Calculated properties

Bi₂Br₂ClI₃, nanosheet by DFT (PBE) (remark: doubtful) -> electron affinity (EA) 4.08 eV
SSeW, nanosheet, ε_biax = +1% in plane by HSE06 hybrid DFT (remark: doubtful) -> electron affinity (EA) 4.18 eV
Mo4S6TeSe, sheet, +1.5% biaxial strain in its plane by DFT (PBE) (remark: doubtful) -> electron affinity (EA) 4.56 eV
GaIn₅Se₂Te₄, nanosheet by HSE06 hybrid DFT -> electron affinity (EA) 3.59 eV
CoIrCl6, sheet, +0.75% biaxial strain in its plane by DFT (PBE) -> electron affinity (EA) 5.37 eV
As₂STe₂, nanosheet, at the lattice parameters of Sb₂STe₂ by PBE+D3 (remark: doubtful) -> electron affinity (EA) 5.79 eV
Bi₂GeTe₄, nanosheet by LAK (remark: doubtful) -> electron affinity (EA) 4.38 eV
MgP2SnS6, sheet, +1.6% biaxial strain in its plane by HSE06@PBE -> electron affinity (EA) 3.59 eV
gallium monosulfide, nanosheet, uniaxial ΔL/L0 = +1.5% along the in-plane direction orthogonal to a shortest lattice vector by DFT (PBE) -> electron affinity (EA) 3.61 eV
GeSSe, nanosheet by DFT (PBEsol) (remark: doubtful) -> electron affinity (EA) 5.54 eV
ZrPtS2Se2, sheet by HSE03 -> electron affinity (EA) 4.82 eV
In₂SSe, nanosheet by DFT (PBE) (remark: doubtful) -> electron affinity (EA) 4.48 eV
bismuth trisulfide, nanosheet by r2SCAN meta-GGA -> electron affinity (EA) 5.26 eV
BiInNb₂S₄Se₄, nanosheet by DFT (PBEsol) (remark: doubtful) -> electron affinity (EA) 5.32 eV
MoSSe, nanosheet, uniaxial ΔL/L0 = +0.8% along the in-plane direction orthogonal to a shortest lattice vector by DFT-LDA (remark: doubtful) -> electron affinity (EA) 4.53 eV
Bi₄GeSnTe₈, nanosheet, uniaxial strain of +2% parallel to the shortest primitive vector by DFT (PBEsol) -> electron affinity (EA) 4.46 eV